Computed values

## hexagonal HfW4C5 (10-12) surface (P63/mmc)
r²SCAN results
surface energy: 3.33 J/m2